{"compound": "rhombohedral KNO3(11-20) with a cubic CuAu3(110) overlayer", "method": "r2SCAN+rVV10 with HSE06 band edges", "remark": "this method failed a lab check: a barrier's change between two metals on one substrate", "n-type Schottky barrier [eV]": 0.90, "p-type Schottky barrier [eV]": 4.15}
{"compound": "single-layer MoS2 supported on W(111)", "method": "r2SCAN+rVV10 with HSE06 band edges", "remark": "the sheet didn't stay whole; this method failed a lab check: a barrier's change between two contacts, against spectra", "n-type Schottky barrier [eV]": 0.76, "p-type Schottky barrier [eV]": 1.317}
{"compound": "substitutional Pt on the Ti site at the C49-TiSi2(010)/Si(001) interface", "system": "1.69×10¹⁴ per cm²", "method": "HSE06", "remark": "another sort of site lies lower; an idealized interface; the same calculation in r2SCAN failed its lab check", "n-type SBH [eV]": 0.72, "φ_B,p [eV]": 0.43}
{"compound": "Nb3Rh on SiGe(110)", "method": "r2SCAN with HSE06 band edges", "remark": "this method failed its lab check", "n-type Schottky barrier [eV]": 0.62, "p-type Schottky barrier [eV]": 0.41}
{"compound": "cubic ZrO2(110) with a monoclinic Hf2Te(001) overlayer", "method": "r2SCAN+rVV10 with HSE06 band edges", "remark": "this method failed a lab check: a barrier's change between two metals on one substrate", "n-type Schottky barrier [eV]": 0.23, "p-type Schottky barrier [eV]": 4.77}
{"compound": "ZrSi2 deposited on Si(110), with interfacial In", "method": "r2SCAN with HSE06 band edges", "remark": "this method failed its lab check", "n-type Schottky barrier [eV]": 0.60, "p-type Schottky barrier [eV]": 0.52}
{"compound": "P21/c Co2Al9(101) on P21/c NdCuS2(001)", "method": "r2SCAN+rVV10 with HSE06 band edges", "remark": "this method failed a lab check: a barrier's change between two metals on one substrate; 4f levels left out", "n-type Schottky barrier [eV]": 0.81, "p-type Schottky barrier [eV]": 1.26}
{"compound": "trigonal SrMg2Bi2(0001) with a cubic Ir(111) overlayer", "method": "r2SCAN+rVV10 with HSE06 band edges", "remark": "this method failed a lab check: a barrier's change between two metals on one substrate", "n-type Schottky barrier [eV]": 0.14}
{"compound": "Au2Bi on AlGaN2(000-1)", "method": "r2SCAN with HSE06 band edges", "remark": "this method failed its lab check", "n-type Schottky barrier [eV]": 2.71, "p-type Schottky barrier [eV]": 1.47}
{"compound": "Ag3Sb deposited on InAlAs2(001)", "method": "r2SCAN with HSE06 band edges", "remark": "this method failed its lab check", "n-type Schottky barrier [eV]": 0.70, "p-type Schottky barrier [eV]": 0.66}
{"compound": "Si(111)/NiSi(101) heterointerface with As atoms occupying Si sites", "system": "1.95×10¹⁴ per cm²", "method": "HSE06", "remark": "a lone dopant may differ; an idealized interface; the same calculation in r2SCAN failed its lab check", "n-type SBH [eV]": 0.62, "φ_B,p [eV]": 0.54}
{"compound": "trigonal CaMg2N2(0001) with a tetragonal TiAlN2(001) [rock salt (100)] overlayer", "method": "r2SCAN+rVV10 with HSE06 band edges", "remark": "this method failed a lab check: a barrier's change between two metals on one substrate", "n-type Schottky barrier [eV]": 0.46, "p-type Schottky barrier [eV]": 2.85}
{"compound": "ScRu deposited on Ga2AsP(001)", "method": "r2SCAN with HSE06 band edges", "remark": "this method failed its lab check", "n-type Schottky barrier [eV]": 0.80, "p-type Schottky barrier [eV]": 1.01}
{"compound": "amorphous Ga2O3 on SiGe3", "method": "r2SCAN with hybrid band edges", "remark": "a learned potential made the glass; this method failed its lab check", "conduction band offset (CBO, Ga2O3 relative to SiGe3) [eV]": -0.103, "valence band offset (VBO, barrier for holes) [eV]": 3.971}
{"compound": "Sc0.9Al0.1O1.5/GaAs insulator-semiconductor interface", "method": "r2SCAN with hybrid band edges", "remark": "a learned potential made the glass; this method failed its lab check", "conduction band offset (CBO, Sc0.9Al0.1O1.5 relative to GaAs) [eV]": 2.293, "valence band offset (VBO, barrier for holes) [eV]": 2.436}
{"compound": "ErPt3 deposited on SiGe(001)", "method": "r2SCAN with HSE06 band edges", "remark": "this method failed its lab check; 4f levels left out", "n-type Schottky barrier [eV]": 0.76, "p-type Schottky barrier [eV]": 0.27}